Simulation summary

According to DFT (PBEsol), Ca$_6$As$_3$BrCl$_2$ (P31m) has a density of 2.872 g/cm^3, an average nearest-neighbor distance of 2.818 Å, a lattice parameter along the a axis of 7.491 Å, a lattice constant c of 7.330 Å, a mean Cl–neighbor distance (4 nearest neighbors) of 2.919 Å and a mean Br–neighbor distance (4 nearest neighbors) of 2.992 Å.
According to LAK, S$_\text{N}$ (site 2 of 2) in β-silicon nitride (substituted fraction x = 1/16) has a total spin moment m$_s$ of the cell of 1 Bohr magnetons and a highest spin magnetic moment among all atomic sites of 0.101 Bohr magnetons.